At the r²SCAN+rVV10 level, the clean Ir(100) surface after uptake of 3.4 S atoms/nm² (1.18 nm² cell) shows a mean QTAIM (Bader) atomic charge in the starting surface, surface Ir subsequently bonded to 1 added S of -0.06 e, a mean Bader charge of surface Ir bonded to 1 added S, after modification of 0.04 e, an average backbond length to Ir before the modification for surface Ir bound to 1 of the added S (intact backbonds only) of 2.673 Å and a mean d(Ir–Ir) of intact back bonds, post-modification, surface Ir with 1 added S of 2.689 Å.
At the r²SCAN+rVV10 level, Si(111):F with one F on every top-layer Si atom, plus 1.7 adsorbed F per nm² (1.15 nm² cell) (remark: a rebuilt layer, which a real surface needn't reach) shows a mean QTAIM (Bader) atomic charge in the starting surface, surface Si subsequently bonded to 1 added F of 0.88 e, a mean Bader charge of surface Si bonded to 1 added F, after modification of 1.60 e, an average backbond length to Si before the modification for surface Si bound to 1 of the added F (intact backbonds only) of 2.345 Å and a mean d(Si–Si) of intact back bonds, post-modification, surface Si with 1 added F of 2.337 Å.
According to r²SCAN+rVV10, 4H-SiC(000-1) with one H on each top C atom, after adsorbing 6.1 HF per nm² (0.98 nm² cell) (remark: a rebuilt layer, which a real surface needn't reach; on the hexagonally stacked one of this polytype's two terraces) has a mean Bader charge before the modification, lifted surface Si bonded to 3 F of the added atoms of 2.91 e, a mean Bader charge of lifted surface Si bonded to 3 F from the added atoms, after modification of 3.27 e, an average length of the intact Si–C back bonds before surface modification (lifted surface Si bonded to 3 added F) of 1.873 Å and a mean bond length after surface treatment for the retained back bonds to carbon of a lifted surface silicon atom binding 3 added F of 1.827 Å.
According to r²SCAN+rVV10, the clean Al(100) surface after uptake of 18.9 N atoms/nm² (1.27 nm² cell) (remark: a rebuilt layer, which a real surface needn't reach) has a mean Bader charge before the modification, lifted surface Al bonded to 4 N of the added atoms of 0.00 e, a mean Bader charge of lifted surface Al bonded to 4 N from the added atoms, after modification of 2.49 e, a mean Al–Al back-bond length before modification (intact bonds, lifted surface Al bonded to 4 added N) of 2.847 Å and a mean Al–Al back-bond length after modification (intact bonds, lifted surface Al bound to 4 added N) of 2.883 Å.
At the r²SCAN+rVV10 level, β-Si3N4(10-10) after adsorption of 4.5 hydrogen atoms per nm² on the clean surface (1.32 nm² cell) (remark: a rebuilt layer, which a real surface needn't reach) shows a mean QTAIM (Bader) atomic charge in the starting surface, surface Si subsequently bonded to 1 added H of 3.12 e, a mean Bader charge of surface Si bonded to 1 added H, after modification of 3.13 e, an initial mean bond distance to back-bonded N neighbors, intact bonds, for surface Si that takes up 1 added H of 1.644 Å and an avg. Si-N back bond length, modified surface, intact bonds, surface Si with 1 added H of 1.730 Å.